{"compound": "H-terminated Ge(110) (apart from the reaction site)", "system": "band of the S-H stretch of SH bonded to Ge (one mode per cell) at the reacting site after the step H2S(g) → SH* + H* (at two bonded surface atoms (bare Ge and bare Ge)), 1.4 nm² cell", "method": "r2SCAN+rVV10", "remark": "not checked against measurements; this method's intensities are noisy on Si and Ge, and weak ones by twofold or more; the product may have lower forms", "IR intensity per cell with the field normal to the surface [km/mol]": 0.2}